First-principles data

r²SCAN+rVV10 predicts that Si0.5Ge0.5(100)-(2×1), with one H on each dimer atom, after replacing 1.6 H per nm² by I (1.23 nm² cell) (remark: from a provisional projection; one random arrangement of the alloy) has a mean ICOHP of the intact back bonds to Ge, Si before the modification (surface Ge bonded to 1 I of the added atoms) of -5.13 eV and a mean ICOHP of the intact back bonds to Ge, Si after the modification (surface Ge bonded to 1 I of the added atoms) of -5.07 eV.